Computed values

## an isolated pair of neutral Fe and Ga atoms, lowest electronic state found, classical scattering by the repulsive part of the potential, by centre-of-mass energy
scalar-relativistic PBE0 results
remark: not checked against measurements
σMT(E = 100 eV): 3.55 Å²
σMT(E = 300 eV): 2.19 Å²
σMT(E = 1000 eV): 1.13 Å²
σMT(E = 3000 eV): 0.584 Å²

## neutral Kr atom interacting with a neutral Pt atom in vacuum, lowest-energy electronic solution found, classical scattering integral over the repulsive part of the pair potential, energy as ECM
scalar-relativistic PBE0 results
remark: not checked against measurements
σMT(E = 100 eV): 4.96 Å²
σMT(E = 300 eV): 3.26 Å²
σMT(E = 1000 eV): 1.88 Å²
σMT(E = 3000 eV): 1.03 Å²

## neutral W atom interacting with a neutral Os atom in vacuum, lowest-energy electronic solution found, classical scattering integral over the repulsive part of the pair potential, energy as ECM
scalar-relativistic LDA results
remark: not checked against measurements
σMT(E = 100 eV): 4.95 Å²
σMT(E = 300 eV): 3.47 Å²
σMT(E = 1000 eV): 2.14 Å²
σMT(E = 3000 eV): 1.28 Å²

## neutral F atom interacting with a neutral W atom in vacuum, lowest-energy electronic solution found, classical scattering integral over the repulsive part of the pair potential, energy as ECM
scalar-relativistic LDA results
remark: not checked against measurements
σMT(E = 100 eV): 2.86 Å²
σMT(E = 300 eV): 1.80 Å²
σMT(E = 1000 eV): 0.968 Å²
σMT(E = 3000 eV): 0.479 Å²

## neutral Mg atom interacting with a neutral Pt atom in vacuum, lowest-energy electronic solution found, classical scattering integral over the repulsive part of the pair potential, energy as ECM
scalar-relativistic ωB97M-V results
remark: not checked against measurements
σMT(E = 100 eV): 3.83 Å²
σMT(E = 300 eV): 2.34 Å²
σMT(E = 1000 eV): 1.21 Å²
σMT(E = 3000 eV): 0.608 Å²

## neutral Zn atom interacting with a neutral Tl atom in vacuum, lowest-energy electronic solution found, classical scattering integral over the repulsive part of the pair potential, energy as ECM
scalar-relativistic ωB97M-V results
remark: not checked against measurements
σMT(E = 100 eV): 4.82 Å²
σMT(E = 300 eV): 3.11 Å²
σMT(E = 1000 eV): 1.74 Å²
σMT(E = 3000 eV): 0.966 Å²

## neutral Ge atom interacting with a neutral Br atom in vacuum, lowest-energy electronic solution found, classical scattering integral over the repulsive part of the pair potential, energy as ECM
scalar-relativistic MP2 results
remark: not checked against measurements
σMT(E = 100 eV): 4.07 Å²
σMT(E = 300 eV): 2.49 Å²
σMT(E = 1000 eV): 1.39 Å²

## neutral Ca atom interacting with a neutral W atom in vacuum, lowest-energy electronic solution found, classical scattering integral over the repulsive part of the pair potential, energy as ECM
scalar-relativistic ωB97M-V results
remark: not checked against measurements
σMT(E = 100 eV): 4.22 Å²
σMT(E = 300 eV): 2.64 Å²
σMT(E = 1000 eV): 1.45 Å²
σMT(E = 3000 eV): 0.762 Å²

## neutral F atom interacting with a neutral Hf atom in vacuum, lowest-energy electronic solution found, classical scattering integral over the repulsive part of the pair potential, energy as ECM
scalar-relativistic MP2 results
remark: not checked against measurements
σMT(E = 100 eV): 2.87 Å²
σMT(E = 300 eV): 1.78 Å²
σMT(E = 1000 eV): 0.953 Å²
σMT(E = 3000 eV): 0.471 Å²

## neutral Ga atom interacting with a neutral Cs atom in vacuum, lowest-energy electronic solution found, classical scattering integral over the repulsive part of the pair potential, energy as ECM
scalar-relativistic LDA results
remark: not checked against measurements
σMT(E = 100 eV): 4.88 Å²
σMT(E = 300 eV): 2.99 Å²
σMT(E = 1000 eV): 1.67 Å²
σMT(E = 3000 eV): 0.875 Å²

## neutral Xe atom interacting with a neutral Bi atom in vacuum, lowest-energy electronic solution found, classical scattering integral over the repulsive part of the pair potential, energy as ECM
scalar-relativistic Hartree-Fock results
remark: not checked against measurements
σMT(E = 100 eV): 6.76 Å²
σMT(E = 300 eV): 4.25 Å²
σMT(E = 1000 eV): 2.44 Å²
σMT(E = 3000 eV): 1.34 Å²

## neutral S atom interacting with a neutral Cd atom in vacuum, lowest-energy electronic solution found, classical scattering integral over the repulsive part of the pair potential, energy as ECM
scalar-relativistic LDA results
remark: not checked against measurements
σMT(E = 100 eV): 3.81 Å²
σMT(E = 300 eV): 2.36 Å²
σMT(E = 1000 eV): 1.26 Å²
σMT(E = 3000 eV): 0.612 Å²

## neutral Be atom interacting with a neutral Pb atom in vacuum, lowest-energy electronic solution found, classical scattering integral over the repulsive part of the pair potential, energy as ECM
scalar-relativistic MP2 results
remark: not checked against measurements
σMT(E = 100 eV): 2.76 Å²
σMT(E = 300 eV): 1.54 Å²
σMT(E = 1000 eV): 0.700 Å²

## neutral S atom interacting with a neutral Hf atom in vacuum, lowest-energy electronic solution found, classical scattering integral over the repulsive part of the pair potential, energy as ECM
scalar-relativistic LDA results
remark: not checked against measurements
σMT(E = 100 eV): 3.97 Å²
σMT(E = 300 eV): 2.47 Å²
σMT(E = 1000 eV): 1.30 Å²
σMT(E = 3000 eV): 0.671 Å²

## neutral Be atom interacting with a neutral Hg atom in vacuum, lowest-energy electronic solution found, classical scattering integral over the repulsive part of the pair potential, energy as ECM
scalar-relativistic PBE0 results
remark: not checked against measurements
σMT(E = 100 eV): 2.63 Å²
σMT(E = 300 eV): 1.47 Å²
σMT(E = 1000 eV): 0.671 Å²
σMT(E = 3000 eV): 0.295 Å²

## an isolated pair of neutral He and Zn atoms, lowest electronic state found, classical scattering by the repulsive part of the potential, by centre-of-mass energy
scalar-relativistic PBE0 results
remark: not checked against measurements
σMT(E = 100 eV): 1.25 Å²
σMT(E = 300 eV): 0.585 Å²
σMT(E = 1000 eV): 0.229 Å²
σMT(E = 3000 eV): 0.0831 Å²

## neutral S atom interacting with a neutral Tc atom in vacuum, lowest-energy electronic solution found, classical scattering integral over the repulsive part of the pair potential, energy as ECM
scalar-relativistic LDA results
remark: not checked against measurements
σMT(E = 100 eV): 3.66 Å²
σMT(E = 300 eV): 2.31 Å²
σMT(E = 1000 eV): 1.18 Å²
σMT(E = 3000 eV): 0.573 Å²

## neutral O atom interacting with a neutral Ar atom in vacuum, lowest-energy electronic solution found, classical scattering integral over the repulsive part of the pair potential, energy as ECM
scalar-relativistic Hartree-Fock results
remark: not checked against measurements
σMT(E = 100 eV): 2.06 Å²
σMT(E = 300 eV): 1.22 Å²
σMT(E = 1000 eV): 0.531 Å²
σMT(E = 3000 eV): 0.209 Å²

## neutral Sb atom interacting with a neutral Tl atom in vacuum, lowest-energy electronic solution found, classical scattering integral over the repulsive part of the pair potential, energy as ECM
scalar-relativistic MP2 results
remark: not checked against measurements
σMT(E = 100 eV): 5.85 Å²
σMT(E = 300 eV): 3.92 Å²

## an isolated pair of neutral Ar and Rb atoms, lowest electronic state found, classical scattering by the repulsive part of the potential, by centre-of-mass energy
scalar-relativistic r²SCAN results
remark: not checked against measurements
σMT(E = 100 eV): 4.54 Å²
σMT(E = 300 eV): 2.54 Å²
σMT(E = 1000 eV): 1.19 Å²
σMT(E = 3000 eV): 0.570 Å²

## neutral Sc atom interacting with a neutral In atom in vacuum, lowest-energy electronic solution found, classical scattering integral over the repulsive part of the pair potential, energy as ECM
scalar-relativistic CCSD(T) results
remark: not checked against measurements; less sure, as one determinant describes the pair poorly
σMT(E = 100 eV): 4.55 Å²
σMT(E = 300 eV): 2.68 Å²
σMT(E = 1000 eV): 1.41 Å²
σMT(E = 3000 eV): 0.715 Å²

## neutral Li atom interacting with a neutral Lu atom in vacuum, lowest-energy electronic solution found, classical scattering integral over the repulsive part of the pair potential, energy as ECM
scalar-relativistic PBE0 results
remark: not checked against measurements
σMT(E = 100 eV): 2.13 Å²
σMT(E = 300 eV): 1.11 Å²
σMT(E = 1000 eV): 0.501 Å²
σMT(E = 3000 eV): 0.213 Å²

## neutral B atom interacting with a neutral Mo atom in vacuum, lowest-energy electronic solution found, classical scattering integral over the repulsive part of the pair potential, energy as ECM
scalar-relativistic MP2 results
remark: not checked against measurements
σMT(E = 100 eV): 2.35 Å²
σMT(E = 300 eV): 1.34 Å²
σMT(E = 1000 eV): 0.609 Å²
σMT(E = 3000 eV): 0.260 Å²

## an isolated pair of neutral S and Hg atoms, lowest electronic state found, classical scattering by the repulsive part of the potential, by centre-of-mass energy
scalar-relativistic PBE0 results
remark: not checked against measurements
σMT(E = 100 eV): 4.20 Å²
σMT(E = 300 eV): 2.64 Å²
σMT(E = 1000 eV): 1.44 Å²
σMT(E = 3000 eV): 0.733 Å²